Simulation summary

| Formula | Case | Functional | Remark | Lowest-formation-energy charge state with the Fermi level at the valence band edge of amorphous Al₂O₃ [e] | Charge state of lowest formation energy at the conduction band minimum of amorphous Al₂O₃ [e] |
|---|---|---|---|---|---|
| oxygen vacancy near the a-Al₂O₃/a-SiO₂ interface | 1.2 Å into the amorphous Al2O3 from interface 1, at a site bonded to 3 Al | HISS | one site in one model; shallow levels aren't counted; a nearby site is lower; a lower state of another sort isn't counted; includes a wider rearrangement of the stack; a lower structure may be missing | 2 | 0.00 |